sX-LDA gives a (0001)-oriented surface of hexagonal AcAt3 (space group P63/m, no. 176) (12.3 Å thick film) a calculated direct band gap of 2.978 eV.
r2SCAN+SOC predicts that orthorhombic Ag2In3Sn3 (space group C222, no. 21) has an average volume per atom of 24 Å³/atom.
rev-vdW-DF2 predicts that a sheet of CaTlSCl (space group R3m) (2 layers) (remark: doubtful) has an electron affinity χ of 6.2 eV.
HSE06 gives P substituting for O (next to 2 Al and 2 Mg) in MgAl2O4 (space group Cmcm) (1 in 40) a substitution energy E_sub of 9.7 eV.
PBEsol predicts that trigonal BaSrPd2P2 (space group P-3m1, no. 164) has an incompressibility of 79 GPa.
PBEsol gives Mn2FeCoAl2 (space group P4mm) an incompressibility of 192 GPa.
r2SCAN+D3(BJ)-ATM predicts that a (110)-oriented surface of monoclinic KTaO3 (space group C2/c, no. 15) (7.8 Å thick film) (remark: doubtful: it includes the strain energy of another functional's geometry) has a surface energy of 0.6 J/m^2.
MN15-L predicts that tetragonal ScPd5Sb (space group P4/mmm, no. 123) has a mean density of states in a window of roughly ±0.4 eV centred on E_F of 0.225 states/eV per atom.
PBE0 predicts that a Br-for-As substitution in β-As2Te3 (space group R-3m, no. 166) (1 out of 14) (remark: doubtful) has a calculated largest energy gap near the Fermi level of 0.726 eV and a calculated energy of the lowest unoccupied state relative to the highest occupied state of 0.726 eV. When undoped As2Te3 (amorphous) is measured, the optical gap is 0.82 eV (298 K, Tauc gap).
r2SCAN gives a (10-10)-oriented surface of hexagonal CeAgPb (space group P63mc, no. 186) (8.4 Å thick film) a total magnetic moment per atom of 0.3 μB/atom.
r2SCAN predicts that the (0001) surface of Zr3NO (space group R-3) (10.4 Å film) has a surface energy of 1.8 J/m^2.
r2SCAN predicts that a thin (11-20)-oriented layer of CdInSbSe (roughly 9 angstroms thick, using the ordered phase's crystallographic axes, outermost antimony atoms replaced by bismuth) has an ionization potential of 5.0 eV.